DFT (r2SCAN) gives the (100) surface of CoSi3P3 [P21] (ending in Si over 2 P, Si and Si, from the bulk band edges) an electron affinity of 4.07 eV.
hybrid DFT (HSE06) predicts that the (101) surface of MnNbF6 [P-1] (ending in F over 2 F, from the bulk band edges) has an electron affinity of 3.92 eV.
DFT (r2SCAN) predicts that the (11-20) face of NaTb(SO₄)₂·H₂O [P3₁21, trigonal] (terminated by 2 O (out of 3 O), with O₂H₂ and NaS₂O₄ beneath, from the bulk band edges) (remark: 4f levels left out) has an electron affinity of 1.27 eV.
r²SCAN+U gives the (011) face of MnO₆Se₂Sr [P2₁/c, monoclinic] (O-terminated, with Mn beneath, from the bulk band edges) an electron affinity of 1.88 eV.
DFT (r2SCAN) predicts that the (101) surface of Ti2Pd2InBi [I-42d] (ending in half a plane of Pd over TiBi, Pd and TiIn, from the bulk band edges) has an electron affinity of 3.75 eV.
DFT (r2SCAN) gives the (10-10) face of Al₃C₃Sc [P6₃/mmc, hexagonal] (terminated by Al₂C (out of Al₃C₃), with AlC₂ (out of Al₃C₃) and 2 Sc beneath, from the bulk band edges) an electron affinity of 3.65 eV.
r²SCAN+U predicts that the (110) face of CuNiO₂ [C2/m, monoclinic] (O-terminated, with CuNi beneath, from the bulk band edges) has an electron affinity of 5.50 eV.
hybrid DFT (HSE06) predicts that the (102) face of CdMg₂Se₄Zn [I-42m, tetragonal] (CdMg2Se4Zn-terminated, with CdMg2Se4Zn beneath, from the bulk band edges) has an electron affinity of 3.89 eV.